First-principles data

Q: What does r2SCAN give for the (11-20) surface plane of Mg2SeS [P3m1] (terminated by Mg2SeS over Mg2SeS, from the bulk band edges)?
A: The ionisation energy is 6.6 eV.

Q: What does r²SCAN+rVV10 with HSE06 band edges give for substitutional Ge on the As site in K3BAs2 [C2/c] (in the growth that favours it most) (remark: further charges may be stable)?
A: The formation energy in the 0 charge state with the Fermi level at the valence band maximum is 1.24 eV and the formation energy in the -1 charge state with the Fermi level at the valence band maximum is 2.67 eV.

Task: estimate the HSE06 result for a vacancy of Hf next to interstitial H in HfSiO4 [I41/amd].
Answer: metastable (0/-1) acceptor level above the valence band 1.17 eV, metastable (0/-1) acceptor level below the conduction band 6.07 eV, metastable (-1/-2) double acceptor level above the valence band 2.08 eV, metastable (-1/-2) double acceptor level below the conduction band 5.16 eV, metastable (-2/-3) triple acceptor level above the valence band 1.71 eV and metastable (-2/-3) triple acceptor level below the conduction band 5.53 eV

Task: estimate the r2SCAN result for the (001) surface of YTiRuSi2 [I-4m2] (ending in half a plane of Si over Y and, on the other side, ending in half a plane of Si over TiRu).
Answer: average surface energy 1.82 J/m² and half the trace of the mean surface stress tensor (tensile positive) 2.3 N/m

Q: What does r²SCAN+rVV10 give for the (100) surface plane of AuIn4S3 [Pmmn] (terminated by AuIn4S3 over AuIn4S3)?
A: The outward relaxation of surface Au atoms relative to the slab center is -0.02 Å, the outward relaxation of surface In atoms relative to the slab center is -0.08 Å and the outward relaxation of surface S atoms relative to the slab center is 0.11 Å.

Q: What does r2SCAN give for the (101) surface of AgFeS2 [I-42d] (ending in half a plane of S over Fe, from the bulk band edges)?
A: The ionisation energy is 6.5 eV.

Task: estimate the r2SCAN result for the (10-11) surface plane of BaZrGe3O9 [P-6c2] (terminated by O over O and Ge2O3 and, on the other side, terminated by BaO3 over O).
Answer: average surface energy 1.25 J/m² and half the trace of the mean surface stress tensor (tensile positive) 1.1 N/m

Q: What does r²SCAN+rVV10 give for the (010) surface plane of BaCaMgSbAs [Cmc2_1] (terminated by Ba over Sb)?
A: The surface energy per unit area is 0.7 J/m².

Q: What does r²SCAN with HSE06 band edges give for an O interstitial in MgGa4O7 [C2/c] (in the growth that favours it most)?
A: The formation energy in the +2 charge state with the Fermi level at the valence band maximum is 0.90 eV, the formation energy in the +1 charge state with the Fermi level at the valence band maximum is 1.41 eV, the formation energy in the 0 charge state with the Fermi level at the valence band maximum is 2.97 eV, the formation energy in the -1 charge state with the Fermi level at the valence band maximum is 5.49 eV and the formation energy in the -2 charge state with the Fermi level at the valence band maximum is 8.56 eV.

Task: estimate the r2SCAN result for the (110) surface plane of Ti3NiAl2O [Fd-3m] (terminated by Al over 2 Ti).
Answer: E_vac − EF 3.7 eV

Task: estimate the r²SCAN+rVV10 result for the (10-10) surface of La2PtAs2 [P63/mmc] (ending in As (out of La2As) over 2 La (out of La2As) and Pt2As2).
Answer: surface energy per unit area 1.3 J/m²

Task: estimate the r²SCAN+rVV10 with HSE06 band edges result for substitutional F on the O site in SrSn2Cl6·5H2O [C2/c] (site 4e at 0 0.22 0.25).
Answer: (+1/-1) transition level above the valence band 2.18 eV and (+1/-1) transition level below the conduction band 2.65 eV

Task: estimate the HSE06 result for substitutional N on the O site in cubic perovskite BaSnO3.
Answer: FWHM at 300 K of the luminescence from hole capture by a centre of charge -1 0.57 eV

Q: What does r²SCAN+rVV10 with HSE06 band edges give for a P vacancy in AsP5 [Cm] (site 2a at 0.04 0 0.49)?
A: The (0/-1) acceptor level above the valence band is 0.05 eV and the (0/-1) acceptor level below the conduction band is 0.72 eV.

Task: estimate the r2SCAN result for the (001) surface plane of Cu2(PO4)F [C2/c] (terminated by half a layer of Cu over OF, 2 O, Cu, O, P, P, O, Cu, 2 O, OF, 2 Cu and OF).
Answer: bulk CBM minus lowest unoccupied surface-state energy 0.38 eV and isotropic surface stress f (tensile positive) 0.3 N/m

Q: What does r2SCAN give for CaB2C2 [I4/mcm]?
A: The dNN(B–C) is 1.53 Å and the dNN(Ca–C) is 2.73 Å.

Q: What does r²SCAN+rVV10 give for the (0001) surface plane of Bi2GeS4 [R-3m] (terminated by S over Bi)?
A: The cleavage energy is 17.8 meV Å⁻² and the isotropic surface stress f (tensile positive) is 0.1 N/m.

Task: estimate the r2SCAN result for the (111) surface plane of ScTiRu2 [Fm-3m] (terminated by half a layer of Ru over Ti).
Answer: E_vac − EF 4.0 eV

Q: What does DD-RSH-CAM give for substitutional Li on the Zn site in ZnRhF5 [C2/c] (remark: further charges may be stable)?
A: The (0/-1) acceptor level above the valence band is 2.46 eV and the (0/-1) acceptor level below the conduction band is 4.18 eV.

Q: What does r2SCAN give for the (110) surface plane of orthorhombic Cu2CdGeS4 (terminated by CdS over CuS, from the bulk band edges)?
A: The electron affinity χ is 4.1 eV.

Q: What does r²SCAN with HSE06 band edges give for substitutional N on the O site in delafossite LaCuO2 [R-3m] (in the growth that favours it most)?
A: The formation energy in the 0 charge state with the Fermi level at the valence band maximum is 3.94 eV and the formation energy in the -1 charge state with the Fermi level at the valence band maximum is 5.64 eV.

Task: estimate the CCSD(T) embedded in RPA+ result for Ga interstitial migration in Si3N4 (β-phase, q = +1) (remark: In this method r2SCAN's two structures are level within 0.03 eV, so they probably aren't its own minimum and saddle, and its own barrier may be higher; this method missed its lab check).
Answer: migration energy along the [0 0 1] direction 0.04 eV

Task: estimate the r2SCAN result for the (110) surface plane of Fe7Pt [Im-3m] (terminated by 4 Fe over Fe3Pt).
Answer: E_vac − EF 4.8 eV

Task: estimate the HSE06 result for an Al vacancy in theta-Al2O3 [C2/m] (remark: the host may rearrange around v_Al(+1)).
Answer: total magnetization for charge state q = +1 2 Bohr magnetons